[scalar-relativistic PBE0] pair of neutral Al and I atoms in vacuum, lowest state found, E(AB) − E(A) − E(B) (remark: not checked against measurements): interaction energy (1.2 Å apart) = 57.32 eV, interaction energy (1.3 Å apart) = 39.67 eV, interaction energy (1.4 Å apart) = 26.97 eV, interaction energy (1.5 Å apart) = 17.70 eV, interaction energy (1.6 Å apart) = 10.95 eV, interaction energy (1.8 Å apart) = 2.684 eV
[rev-vdW-DF2//r2SCAN+rVV10] β-Si₃N₄(0001) bearing 6.0 OH groups and 6.0 NH groups per nm², reaction O-H* + Hf(NMe2)4 → O-Hf(NMe2)3* + HNMe2 (first ligand exchange), slab model with a 1.50 nm² lateral cell (remark: r2SCAN+rVV10 missed its lab check on barriers; no saddle was found; the barrier from the intact adsorbed state is unknown): overall barrier (largest rise from any state to a later one, desorption included) = 0.31 eV